With r²SCAN, we obtain for Ni₉Ba (P-3) (remark: the magnetic order is undecided) a maximum local moment m_max of 0.81 Bohr magnetons, a saturation magnetic polarisation J_s of 0.48 T, an unsigned degree of spin polarisation at E_F of 69 % and an energy of the lowest non-ferromagnetic order relative to the ferromagnetic state of 0.0 meV per magnetic atom.

Calculations on NiN₂O₂F₄ (P-1) (start: HSE06) with spin-polarised G0W0 from HSE06 (with r2SCAN+U's spin-orbit coupling added) yield a SOC-corrected G₀W₀ bandgap (HSE06 starting point) of 3.94 eV, a splitting between majority- and minority-spin CBMs (HSE06-based G0W0, SOC included) of 0.00 eV and an onset of unoccupied d states measured from E_C (G0W0+SOC, HSE06 starting point) of 4.18 eV.